First-principles data

When the (10-10) surface of Sc4PdNi3 (R-3m) (5.2 Å film) is calculated with DFT-LDA (remark: doubtful: it includes the strain energy of another functional's geometry), the surface energy is 1.8 J/m2. We ran r²SCAN on the (1 1 0) face of Ba4Mg3Ag (P4/mmm) (14.8 Å thick film) and found that its surface energy is 0.4 J/m2. When the (1 0 0) face of MgCe2Cu2 (P4/mbm) (3.9 Å thick film) is calculated with HSE (remark: doubtful: it includes the strain energy of another functional's geometry), the surface energy is 1.0 J/m2. When the (0 0 1) face of ReSeTe (F-43m) (15.3 Å thick film) is calculated with PET-MAD-S 1.6 (machine-learned potential), the surface energy is 0.6 J/m2. We ran r²SCAN on the (010) surface of Y2IrNi (P21/m) (6.1 Å film) and found that its surface energy is 1.5 J/m2. We ran HISS on the (1 1 0) face of Pd4AuSn (C2/m) (14.2 Å thick film) (remark: doubtful: it includes the strain energy of another functional's geometry) and found that its surface energy is 1.4 J/m2. We ran MS1 on the (1 0 0) face of ordered AlP0.5As0.5 (Pmn21) (5.9 Å thick film) (remark: doubtful: it includes the strain energy of another functional's geometry) and found that its surface energy is 0.9 J/m2. We ran GGA-PBEsol on the (0 1 0) face of orthorhombic iridium monosilicide (9.7 Å thick film) and found that its surface energy is 2.2 J/m2. When the (1 0 0) face of VWRu (P4/nmm) (7.6 Å thick film) is calculated with optB88-vdW (remark: doubtful: it includes the strain energy of another functional's geometry), the surface energy is 3.3 J/m2. We ran mBEEF on the (11-20) face of Ni3GeSi (P-6m2) (7.6 Å thick film) (remark: doubtful: it includes the strain energy of another functional's geometry) and found that its surface energy is 1.7 J/m2. When the (1 1 0) face of TiRu3P2 (Pmc21) (9.8 Å thick film) is calculated with r2SCAN+D3(BJ)-ATM, the surface energy is 2.6 J/m2. We ran r2SCAN+rVV10 on the (0 1 0) face of Ca2CrNbO6 (P21/c) (11.0 Å thick film) (remark: not the ground state; doubtful: it includes the strain energy of another functional's geometry) and found that its surface energy is 1.7 J/m2. When the (11-20) surface of ThCu2P2 (P-3m1) (5.9 Å film) is calculated with GGA-PBEsol, the surface energy is 1.3 J/m2. We ran GGA-PBEsol on the (10-10) face of CoAl5 (P-3m1) (12.1 Å thick film) and found that its surface energy is 1.2 J/m2. We ran GGA-PBEsol on the (11-20) face of LaYZn2In2 (P-3m1) (9.3 Å thick film) and found that its surface energy is 1.2 J/m2. When the (1 1 0) face of silver metaborate (I-42d) (4.9 Å thick film) is calculated with revTPSS (remark: doubtful: it includes the strain energy of another functional's geometry), the surface energy is 0.4 J/m2.